1. AlF3/α-AlF3(01-12) with one AlF3 unit added, reaction Al(acnac)* + F* + Hacnac(g) → Al(acnac)2* + HF(g) (acnac = 4-iminopent-2-en-2-olate) at the added Al atom (originally bonded to 5 F), A = 1.92 nm² per surface cell: RPBE//r2SCAN+rVV10 (remark: not checked against measurements; a state may be metastable) reaction energy of the ligand's uptake -0.06 eV
2. (CH3)2NNH2* dissociation into N(CH3)2* and NH2* on Mo(110) with 3.6 preadsorbed PF3 per nm², lateral cell area: 1.12 nm²: harmonic transition-state theory on rev-vdW-DF2 (remark: this method missed its lab check on clean surfaces' barriers; may be too fast, as any rise to the separated fragments isn't counted) log10 of the forward rate constant in s⁻¹ (200 °C) 9.5, log10 of the forward rate constant in s⁻¹ (300 °C) 10.2, log10 of the forward rate constant in s⁻¹ (400 °C) 10.7
3. H interstitial near the amorphous HfO2/monolayer WSe2 interface, 0.4 Å inside 1L WSe2 from interface #2, 1 O neighbours at charge +1, 1 Hf neighbours at charge -1: r2SCAN+rVV10 (remark: one site in one model; one charge is only metastable; its depth differs with its charge; the same calculation in HSE06 missed its lab check) transition level above valence band of monolayer WSe2 (+1/0) 3.08 eV, transition level above valence band of monolayer WSe2 (+1/-1) 1.79 eV
4. gaseous SbH2(NiPr2), name: (diisopropylamido)dihydridoantimony: binary-encounter-Bethe (BEB) theory on Hartree-Fock orbitals with an ωB97M-V threshold (remark: not checked against measurements) electron energy at the peak of the ionization cross section 71 eV
5. a free-standing (110) film of 10 cation layers cut from rock salt (Fm-3m) AlN, 2×2 cell, with 2 H2O taken up on each face per 46 Å² cell: one-shot HSE06 on r2SCAN+rVV10 orbitals and geometries (remark: the same calculation in r2SCAN+rVV10 missed its lab check) surface energy (mean of both faces, relative to the crystal and free H2O at 0 K) 0.43 J/m², energy change from the bare film (per H2O taken up, negative if favorable) -4.445 eV
6. zinc(II) oxide, osmium substitutional on zinc (OsZn), total magnetic moment 2 μB for q = +2 and 3 μB for q = +1, metastable configuration at q = +2: HISS (remark: the spin is unsure) mass-weighted displacement ΔQ between the charge states (+2/+1) 4.28 amu^½ Å, largest displacement of an atom between the charge states (+2/+1) 0.23 Å
7. Rh(111) clean surface, reaction CCTBA → CO* + C11H10Co2O5* (dissociative adsorption), lateral cell area of 0.99 nm²: RPBE//r2SCAN+rVV10 (remark: not checked against measurements; its electronic state is in doubt; r2SCAN+rVV10's magnetism here may be an artefact) adsorption energy before reaction (negative if bound) -0.77 eV, reaction energy (from the separated reactants to the product, at the best site found) -0.77 eV
8. a Ga dangling bond (backed by two As and one O) near the interface of Al2O3 on Ga-terminated GaAs(001), 0.8 Å into the GaAs from interface 1, the upper cation-terminated (001) face of GaAs against Al2O3, total charge 0, reaction: among the atoms of Ga• + HF, a step that breaks As-Ga, Al-O and F-H and forms Al-F: RPBE (remark: one path at one site in one model; a more direct path may be much lower; not checked against measurements) energy of the transition state relative to the neutral dangling bond alone and HF in the gas 0.67 eV